First-principles data

IrO2 [P42/mnm], rutile-type structure, in shear on (001) along [010], other stresses relaxed
functional: r2SCAN meta-GGA
remark: run without spin, though a magnetic state lies lower at the highest stress
shear stress (true) at 21% applied shear strain: 24.7 GPa
shear stress (true) at 24.5% applied shear strain: 28.9 GPa
shear stress (true) at 28% applied shear strain: 33.0 GPa
shear stress (true) at 31.5% applied shear strain: 36.7 GPa
shear stress (true) at 35% applied shear strain: 38.7 GPa
shear stress (true) at 35.9% applied shear strain: 38.6 GPa